Relaxed structures from a DFT study of an adlayer of iPr-dad on Al-terminated NiAl(100)

They can include metastable forms and reference structures, such as a clean host or a free molecule. Learned potentials proposed many of the starting structures, and made any amorphous part.

A slab (Al72C32H64N8Ni54), relaxed in rev-vdW-DF2 with the first 72 atoms held:
230
Lattice="12.2214 0 0 0 12.2214 0 0 0 30" pbc="T T F"
Al 2.037 0 6
Al 6.111 0 6
Al 10.184 0 6
Al 0 2.037 6
Al 4.074 2.037 6
Al 8.148 2.037 6
Al 2.037 4.074 6
Al 6.111 4.074 6
Al 10.184 4.074 6
Al 0 6.111 6
Al 4.074 6.111 6
Al 8.148 6.111 6
Al 2.037 8.148 6
Al 6.111 8.148 6
Al 10.184 8.148 6
Al 0 10.184 6
Al 4.074 10.184 6
Al 8.148 10.184 6
Ni 0 0 7.44
Ni 4.074 0 7.44
Ni 8.148 0 7.44
Ni 2.037 2.037 7.44
Ni 6.111 2.037 7.44
Ni 10.184 2.037 7.44
Ni 0 4.074 7.44
Ni 4.074 4.074 7.44
Ni 8.148 4.074 7.44
Ni 2.037 6.111 7.44
Ni 6.111 6.111 7.44
Ni 10.184 6.111 7.44
Ni 0 8.148 7.44
Ni 4.074 8.148 7.44
Ni 8.148 8.148 7.44
Ni 2.037 10.184 7.44
Ni 6.111 10.184 7.44
Ni 10.184 10.184 7.44
Al 2.037 0 8.881
Al 6.111 0 8.881
Al 10.184 0 8.881
Al 0 2.037 8.881
Al 4.074 2.037 8.881
Al 8.148 2.037 8.881
Al 2.037 4.074 8.881
Al 6.111 4.074 8.881
Al 10.184 4.074 8.881
Al 0 6.111 8.881
Al 4.074 6.111 8.881
Al 8.148 6.111 8.881
Al 2.037 8.148 8.881
Al 6.111 8.148 8.881
Al 10.184 8.148 8.881
Al 0 10.184 8.881
Al 4.074 10.184 8.881
Al 8.148 10.184 8.881
Ni 0 0 10.321
Ni 4.074 0 10.321
Ni 8.148 0 10.321
Ni 2.037 2.037 10.321
Ni 6.111 2.037 10.321
Ni 10.184 2.037 10.321
Ni 0 4.074 10.321
Ni 4.074 4.074 10.321
Ni 8.148 4.074 10.321
Ni 2.037 6.111 10.321
Ni 6.111 6.111 10.321
Ni 10.184 6.111 10.321
Ni 0 8.148 10.321
Ni 4.074 8.148 10.321
Ni 8.148 8.148 10.321
Ni 2.037 10.184 10.321
Ni 6.111 10.184 10.321
Ni 10.184 10.184 10.321
Al 10.229 0.013 11.748
Al 6.125 4.108 11.739
Al 10.172 4.059 11.741
Al 12.217 6.116 11.745
Al 10.185 8.125 11.731
Al 0.06 10.238 11.748
Al 8.144 10.167 11.717
Al 2.021 0.005 11.806
Al 6.081 0.003 11.759
Al 4.038 2.005 11.757
Al 12.215 2.004 11.802
Al 8.152 2.067 11.769
Al 2.022 4.042 11.752
Al 4.106 6.13 11.757
Al 8.116 6.109 11.777
Al 6.088 8.134 11.794
Al 2.069 8.175 11.776
Al 4.061 10.167 11.806
Ni 4.11 4.064 13.102
Ni 2.11 6.08 13.137
Ni 10.276 10.174 13.057
Ni 8.196 12.2 13.08
Ni 6.043 2.178 13.217
Ni 8.112 8.122 13.205
Ni 12.204 8.311 13.219
Ni 3.984 0 13.335
Ni 10.253 1.915 13.344
Ni 12.188 4.02 13.275
Ni 8.036 4.162 13.323
Ni 10.115 6.107 13.262
Ni 6.122 10.145 13.293
Ni 1.933 1.98 13.355
Ni 6.103 6.104 13.389
Ni 4.211 7.978 13.442
Ni 1.985 10.282 13.366
Ni 0.053 12.218 13.489
Al 10.108 4.032 14.414
Al 0.012 6.22 14.424
Al 8.173 10.234 14.45
Al 6.113 0.083 14.474
Al 8.125 1.965 14.495
Al 1.981 4.108 14.536
Al 2.061 8.113 14.481
Al 10.147 8.209 14.52
Al 4.021 2.113 14.553
Al 4.084 10.117 14.551
Al 10.137 12.031 14.62
Al 3.987 5.866 14.709
Al 6.153 4.086 14.777
Al 8.189 6.18 14.768
Al 6.234 8.147 14.812
Al 0.053 10.193 14.798
Al 2.131 0.03 14.926
Al 12.16 2.001 14.855
N 9.253 10.805 15.995
H 11.219 4.3 16.064
N 3.041 4.578 16.144
H 9.386 4.181 16.336
C 9.643 9.425 16.33
C 3.555 3.23 16.415
N 6.827 7.855 16.592
N 11.806 1.992 16.749
N 5.929 3.75 16.735
H 8.78 8.854 16.689
N 11.995 9.794 16.715
N 2.384 0.207 16.82
H 8.678 0.365 16.839
H 2.799 2.556 16.839
C 10.403 4.041 16.764
H 0.405 5.478 16.763
C 7.664 6.657 16.795
H 4.048 7.422 16.803
H 1.71 7.84 16.824
H 6.551 11.503 16.817
H 4.467 0.192 16.94
H 9.704 2.04 16.947
C 10.868 9.128 16.947
C 4.83 3.03 16.962
H 7.044 5.762 16.974
H 7.132 1.448 17.092
H 3.74 10.007 17.177
C 8.699 11.539 17.182
C 10.581 2.628 17.304
H 2.584 6.229 17.323
H 0.734 3.818 17.364
H 7.895 3.954 17.429
C 2.436 5.154 17.415
H 5.478 9.144 17.398
H 1.636 10.239 17.419
H 10.434 4.825 17.531
C 0.953 4.886 17.517
H 7.234 10.009 17.472
C 7.293 11.099 17.532
H 4.929 2.165 17.618
H 5.053 6.16 17.567
H 10.885 8.264 17.63
C 3.623 12.153 17.608
C 1.338 0.432 17.702
C 0.195 1.165 17.67
C 4.697 7.195 17.665
C 5.866 8.157 17.672
C 0.821 9.589 17.741
C 6.966 3.493 17.782
C 1.319 8.161 17.805
C 8.585 6.841 17.949
C 7.194 2.008 18.035
C 3.817 10.7 18.031
H 0.52 7.461 18.09
H 10.63 11.729 18.135
H 8.8 7.901 18.152
C 9.602 11.458 18.399
H 8.176 1.848 18.491
H 0.567 5.18 18.508
H 2.126 8.074 18.547
H 4.809 10.597 18.488
H 7.006 11.425 18.544
H 11.899 1.084 18.622
H 4.093 7.269 18.582
H 6.456 1.593 18.736
C 3.075 4.704 18.73
H 4.164 4.721 18.713
H 1.464 12.182 18.677
H 3.371 1.775 18.824
C 10.489 2.743 18.833
N 9.034 5.94 18.751
H 3.084 10.399 18.793
H 9.602 10.445 18.828
C 3.732 0.746 18.918
H 2.735 3.696 19.012
H 6.421 5.218 19.036
H 9.645 3.409 19.054
C 6.594 4.139 19.119
C 6.388 8.27 19.115
H 11.398 3.211 19.244
H 7.255 8.933 19.219
C 0.375 9.972 19.16
H 12.109 10.949 19.206
H 9.232 12.139 19.181
H 4.78 0.756 19.255
H 10.319 1.794 19.357
H 5.695 3.655 19.532
H 2.742 5.392 19.524
H 6.654 7.289 19.534
H 9.957 8.523 19.614
H 11.91 9.218 19.569
H 3.156 0.275 19.727
H 10.907 6.13 19.651
H 5.577 8.681 19.741
H 7.416 3.988 19.831
H 1.253 9.993 19.824
C 9.846 6.333 19.918
C 9.741 7.786 20.396
H 8.732 7.991 20.784
H 9.606 4.362 20.852
C 9.492 5.423 21.101
H 10.459 7.955 21.212
H 8.448 5.595 21.406
H 10.139 5.645 21.962

A slab (Al72C32H64N8Ni54), relaxed in rev-vdW-DF2 with the first 72 atoms held:
230
Lattice="12.2214 0 0 0 12.2214 0 0 0 30" pbc="T T F"
Al 2.037 0 6
Al 6.111 0 6
Al 10.184 0 6
Al 0 2.037 6
Al 4.074 2.037 6
Al 8.148 2.037 6
Al 2.037 4.074 6
Al 6.111 4.074 6
Al 10.184 4.074 6
Al 0 6.111 6
Al 4.074 6.111 6
Al 8.148 6.111 6
Al 2.037 8.148 6
Al 6.111 8.148 6
Al 10.184 8.148 6
Al 0 10.184 6
Al 4.074 10.184 6
Al 8.148 10.184 6
Ni 0 0 7.44
Ni 4.074 0 7.44
Ni 8.148 0 7.44
Ni 2.037 2.037 7.44
Ni 6.111 2.037 7.44
Ni 10.184 2.037 7.44
Ni 0 4.074 7.44
Ni 4.074 4.074 7.44
Ni 8.148 4.074 7.44
Ni 2.037 6.111 7.44
Ni 6.111 6.111 7.44
Ni 10.184 6.111 7.44
Ni 0 8.148 7.44
Ni 4.074 8.148 7.44
Ni 8.148 8.148 7.44
Ni 2.037 10.184 7.44
Ni 6.111 10.184 7.44
Ni 10.184 10.184 7.44
Al 2.037 0 8.881
Al 6.111 0 8.881
Al 10.184 0 8.881
Al 0 2.037 8.881
Al 4.074 2.037 8.881
Al 8.148 2.037 8.881
Al 2.037 4.074 8.881
Al 6.111 4.074 8.881
Al 10.184 4.074 8.881
Al 0 6.111 8.881
Al 4.074 6.111 8.881
Al 8.148 6.111 8.881
Al 2.037 8.148 8.881
Al 6.111 8.148 8.881
Al 10.184 8.148 8.881
Al 0 10.184 8.881
Al 4.074 10.184 8.881
Al 8.148 10.184 8.881
Ni 0 0 10.321
Ni 4.074 0 10.321
Ni 8.148 0 10.321
Ni 2.037 2.037 10.321
Ni 6.111 2.037 10.321
Ni 10.184 2.037 10.321
Ni 0 4.074 10.321
Ni 4.074 4.074 10.321
Ni 8.148 4.074 10.321
Ni 2.037 6.111 10.321
Ni 6.111 6.111 10.321
Ni 10.184 6.111 10.321
Ni 0 8.148 10.321
Ni 4.074 8.148 10.321
Ni 8.148 8.148 10.321
Ni 2.037 10.184 10.321
Ni 6.111 10.184 10.321
Ni 10.184 10.184 10.321
Al 6.095 0.002 11.744
Al 4.07 2.008 11.734
Al 2.022 4.058 11.732
Al 6.154 4.107 11.735
Al 4.092 6.127 11.747
Al 10.174 8.119 11.733
Al 0.032 10.213 11.736
Al 8.138 10.179 11.726
Al 10.209 0.03 11.762
Al 12.2 2.028 11.8
Al 8.182 2.069 11.773
Al 10.18 4.048 11.82
Al 8.134 6.108 11.782
Al 12.2 6.102 11.762
Al 6.086 8.142 11.782
Al 2.056 8.166 11.778
Al 4.057 10.156 11.803
Al 2.015 12.211 11.777
Ni 4.141 4.054 13.056
Ni 2.072 6.078 13.141
Ni 10.244 10.175 13.075
Ni 8.182 12.215 13.136
Ni 2.009 2.007 13.204
Ni 6.098 2.164 13.216
Ni 8.097 8.138 13.192
Ni 12.179 8.257 13.211
Ni 12.211 4.028 13.339
Ni 8.099 4.166 13.334
Ni 6.092 6.123 13.341
Ni 10.116 6.106 13.31
Ni 1.967 10.235 13.311
Ni 6.088 10.173 13.287
Ni 4.017 12.208 13.261
Ni 4.157 8.016 13.373
Ni 12.209 12.213 13.362
Ni 10.323 1.906 13.455
Al 6.097 0.084 14.456
Al 8.17 2.007 14.492
Al 4.046 2.089 14.54
Al 2.063 4.077 14.497
Al 12.219 6.188 14.484
Al 2.039 8.092 14.521
Al 10.126 8.213 14.523
Al 8.145 10.212 14.481
Al 10.16 4.044 14.625
Al 4.038 10.14 14.601
Al 2.082 0.023 14.71
Al 6.154 4.102 14.707
Al 4.007 5.885 14.658
Al 0.032 10.176 14.732
Al 10.113 12 14.678
Al 0.125 2.022 14.837
Al 8.154 6.191 14.758
Al 6.165 8.18 14.763
N 3.14 4.582 16.065
N 9.184 10.747 16.077
C 3.667 3.219 16.351
C 9.66 9.382 16.355
N 0.74 1.744 16.619
N 6.721 7.989 16.559
C 1.53 0.514 16.668
N 6.019 3.758 16.656
C 7.537 6.767 16.687
H 8.839 8.773 16.743
N 12.04 9.78 16.683
H 0.875 11.841 16.747
H 6.542 12.021 16.729
H 10.244 1.241 16.836
H 0.405 5.546 16.75
H 3.936 7.546 16.764
H 7.851 1.772 16.905
H 2.9 2.621 16.857
H 6.895 5.884 16.86
C 10.915 9.102 16.922
H 6.728 10.255 16.924
C 4.933 3.075 16.975
H 0.847 3.841 17.012
H 1.161 7.48 17.081
H 2.624 6.237 17.214
H 1.822 9.919 17.223
H 8.782 0.19 17.261
H 7.972 4.241 17.253
C 2.492 5.16 17.314
C 7.026 11.224 17.331
C 8.54 11.351 17.319
C 1.009 4.859 17.374
H 4.965 6.253 17.448
H 5.316 9.248 17.429
C 2.619 0.255 17.634
H 11.57 2.965 17.566
C 4.598 7.277 17.604
H 10.957 8.21 17.563
C 5.75 8.252 17.65
H 2.955 11.421 17.555
H 11.243 12.18 17.572
C 10.88 0.987 17.7
C 12.023 1.971 17.747
C 7.127 3.662 17.651
C 0.896 9.537 17.683
H 4.99 2.309 17.756
C 8.565 6.812 17.759
C 7.62 2.248 17.875
C 1.118 8.07 18.007
N 9.347 5.846 18.076
H 8.608 7.765 18.312
H 6.889 1.615 18.4
H 0.628 4.934 18.402
H 6.623 11.323 18.35
N 3.157 1.045 18.488
H 8.54 2.278 18.473
H 4.008 7.292 18.532
H 2.068 7.963 18.547
H 10.267 1.03 18.612
C 3.129 4.711 18.631
C 9.104 10.835 18.644
H 4.21 4.862 18.657
H 0.332 7.657 18.655
H 10.196 10.862 18.68
H 2.925 3.65 18.831
H 11.267 6.118 18.76
H 4.285 10.657 18.843
H 6.371 5.293 18.909
H 8.78 9.808 18.853
H 0.502 11.35 18.872
H 5.167 0.803 19.006
C 6.716 4.256 18.999
C 0.616 10.269 18.998
C 6.294 8.308 19.083
C 0.406 2.002 19.154
H 1.23 2.716 19.238
C 10.266 5.997 19.21
H 7.09 9.05 19.21
H 10.334 3.834 19.305
C 4.172 0.558 19.431
H 2.689 5.307 19.449
H 6.674 7.331 19.417
H 0.799 1.022 19.451
H 5.914 3.658 19.46
H 11.922 9.868 19.461
H 8.724 11.476 19.458
H 7.577 4.245 19.678
H 10.135 8.154 19.686
H 1.442 10.09 19.701
C 4.176 11.281 19.741
H 5.471 8.585 19.76
H 11.841 2.277 19.873
C 10.299 4.685 19.997
C 10.026 7.17 20.166
H 3.246 10.994 20.256
H 5.019 11.045 20.409
H 4.067 2.442 20.52
H 9.403 4.584 20.63
H 9.018 7.118 20.607
C 4.025 1.363 20.726
H 11.181 4.643 20.654
H 10.758 7.126 20.987
H 3.052 1.149 21.195
H 4.821 1.11 21.442
